{"compound": "amorphous InGaZnO4", "system": "Ga atom (bonded to 4 O; 3.66 Å from the defect) at an O vacancy with one H 2.4 Å away (charge -1; as H on metal; the missing O was bonded to 3 In and 1 Ga; the metals nearest to the vacant site are Ga at 1.4 Å, In at 1.9 Å, In at 2.1 Å, In at 2.5 Å and Ga at 3.4 Å)", "method": "r2SCAN", "remark": "such values missed their lab check; a learned potential made the glass; it may ionize in a larger cell; metals trap two of the electrons, and in HSE06 such forms are almost never as stable as charge +1", "C_Q (e²qQ/h) of ⁷¹Ga [MHz]": 22.3, "asymmetry parameter η of the electric field gradient tensor": 0.65}
{"compound": "Ga2O3 in the amorphous state", "system": "Ga atom (bonded to 4 O; 3.40 Å from the defect) at interstitial H (charge -1; as a hydroxyl; nearest metals Ga at 2.4 Å, Ga at 2.6 Å, Ga at 2.8 Å, Ga at 2.8 Å and Ga at 2.9 Å)", "method": "r2SCAN", "remark": "such values missed their lab check; a learned potential made the glass; metals trap two of the electrons", "C_Q (e²qQ/h) of ⁷¹Ga [MHz]": -17.4, "asymmetry parameter η of the electric field gradient tensor": 0.69}
{"compound": "amorphous Ga-Zn-O with Ga:Zn = 2:1", "system": "Ga atom (bonded to 5 O at 1.87 to 1.98 Å), pristine, quenched model 7", "method": "r2SCAN", "remark": "such values missed their lab check; a learned potential made the glass", "C_Q (e²qQ/h) of ⁷¹Ga [MHz]": -7.1, "asymmetry parameter η of the electric field gradient tensor": 0.71}
{"compound": "amorphous In-Ga oxide (In:Ga = 1:5)", "system": "Ga atom (bonded to 4 O; 3.05 Å from the defect) at an O vacancy (charge 0; the missing O was bonded to 4 Ga; nearest metals Ga at 1.9 Å, Ga at 1.9 Å, Ga at 2.4 Å, Ga at 2.8 Å and Ga at 3.1 Å)", "method": "LAK on r2SCAN geometries", "remark": "such values missed their lab check; a learned potential made the glass; includes a lasting rearrangement of the glass", "C_Q (e²qQ/h) of ⁷¹Ga [MHz]": 16.2}
{"compound": "amorphous phase of In-Ga-Zn-O with 2:1:3 cation stoichiometry", "system": "Ga atom (bonded to 4 O at 1.82 to 1.89 Å) (the higher in coupling of 2 such), pristine, quenched model 3", "method": "HSE06 on r2SCAN geometries", "remark": "such values missed their lab check; a learned potential made the glass", "C_Q (e²qQ/h) of ⁷¹Ga [MHz]": -12.2}
{"compound": "amorphous phase of In-Ga-Zn-O with 1:4:1 cation stoichiometry", "system": "Ga atom (bonded to 4 O; 3.96 Å from the defect) at an O vacancy (charge 0; the missing O was bonded to 3 In and 1 Ga; nearest metals Ga at 1.6 Å, In at 1.8 Å, In at 2.6 Å, In at 2.7 Å and Ga at 3.2 Å)", "method": "r2SCAN", "remark": "such values missed their lab check; a learned potential made the glass", "C_Q (e²qQ/h) of ⁷¹Ga [MHz]": 26.6, "asymmetry parameter η of the electric field gradient tensor": 0.64}
{"compound": "amorphous phase of In-Ga-Zn-O with 3:2:1 cation stoichiometry", "system": "Ga atom (bonded to 4 O; to 5 O without the defect; 2.29 Å from the defect) at interstitial H (charge -1; as a hydroxyl; nearest metals Ga at 2.3 Å, In at 2.3 Å, In at 2.6 Å, In at 2.9 Å and Ga at 2.9 Å)", "method": "LAK on r2SCAN geometries", "remark": "such values missed their lab check; a learned potential made the glass; it may ionize in a larger cell; metals trap two of the electrons, and in HSE06 such forms are almost never as stable as charge +1", "C_Q (e²qQ/h) of ⁷¹Ga [MHz]": 16.8}
{"compound": "amorphous Ga-Zn-O with Ga:Zn = 5:1", "system": "Ga atom (with a share of the trapped electrons; neighbours O at 1.87, 1.89 and 1.91 Å; nearest metal Ga at 2.42 Å; 1.61 Å from the defect) at an O vacancy holding one H (charge -1; as H on metal; the missing O was bonded to 2 Ga and 1 Zn; nearest metals Ga at 1.6 Å, Ga at 1.6 Å, Zn at 2.3 Å, Ga at 2.9 Å and Ga at 3.1 Å)", "method": "HSE06 on r2SCAN geometries", "remark": "such values missed their lab check; a learned potential made the glass; metals trap two of the electrons", "C_Q (e²qQ/h) of ⁷¹Ga [MHz]": -23.7, "asymmetry parameter η of the electric field gradient tensor": 0.48}